Na substituting for Ti in BaTiO3 (Amm2) (1 in 8) was studied in AK13, where its total magnetic moment per cell equals 2.999 μ_B and its max. atomic spin moment ms equals 0.283 μ_B.
Within rVV10, an antimony atom occupying a selenium lattice site (site 2 of 3) in TiMo3S5Se3 (Cm) (substitution level 1/6) is found to have an electronic density of states near the Fermi level (within about 0.4 eV) of 0.547 states/eV per atom.